According to PBEsol on r²SCAN+rVV10 geometries, a shorted FeCAP made of (001)-oriented Pca21 Hf$_{0.5}$Zr$_{0.5}$O$_{2}$ and W(110) electrodes (8 cation planes thick, ordered alloy, bcc W strained to fit the film, abrupt single-domain model, polarization counted from cubic fluorite, with Nb in place of all the outermost cations and 1/2 O added for each outermost cation at its top interface) (remark: not checked against measurements; such voltages were far off in lab checks, mostly with the wrong sign) has a built-in voltage (top electron barrier minus bottom, at zero displacement field) of -0.09 V.
According to PBEsol on r²SCAN+rVV10 geometries, a shorted FeCAP made of (001)-oriented Pca21 Hf$_{0.5}$Zr$_{0.5}$O$_{2}$ and Mo(110) electrodes (8 cation planes thick, ordered alloy, bcc Mo strained to fit the film, abrupt single-domain model, polarization counted from cubic fluorite, with 1/2 O removed and 1/2 F added for each outermost cation at its top interface) (remark: not checked against measurements; such voltages were far off in lab checks, mostly with the wrong sign) has a built-in voltage (top electron barrier minus bottom, at zero displacement field) of -0.01 V.
At the LDA on r²SCAN+rVV10 geometries level, a shorted FeCAP made of (111)-oriented Pca21 Hf$_{0.5}$Zr$_{0.5}$O$_{2}$ and Ru(0001) electrodes (6 cation planes thick, ordered alloy, hcp Ru strained to fit the film, abrupt single-domain model, polarization counted from cubic fluorite, with 1/2 O removed and 1/2 F added for each outermost cation at its top interface) (remark: not checked against measurements; such voltages were far off in lab checks, mostly with the wrong sign) shows a built-in voltage (top electron barrier minus bottom, at zero displacement field) of -0.15 V.
At the LDA on r²SCAN+rVV10 geometries level, a short-circuited Al(111)/wurtzite Al$_{0.67}$Sc$_{0.33}$N(0001)/Al(111) capacitor (8 cation planes thick, ordered alloy with zigzag chains of the rarer cation, fcc Al strained to fit the film, abrupt single-domain model, with 1/3 N removed for each outermost cation at its top interface) (remark: not checked against measurements; an electrode reconstructed; a band edge may be pinned at the Fermi level; such voltages were far off in lab checks, mostly with the wrong sign) shows a built-in voltage (top electron barrier minus bottom, at zero displacement field) of -0.31 V.
According to RPBE on r²SCAN+rVV10 geometries, a shorted capacitor of polar (Pca21) Hf0.5Zr0.5O2 (001) between Si-ended CoSi2(001) electrodes (8 cation planes thick, ordered alloy, fluorite-type CoSi2 strained to fit the film, abrupt single-domain model, polarization counted from cubic fluorite, with 1 O removed for each outermost cation at its top interface) (remark: not checked against measurements; the electrode is strained by up to 5.1%; such voltages were far off in lab checks, mostly with the wrong sign) has a built-in voltage (top electron barrier minus bottom, at zero displacement field) of -0.45 V.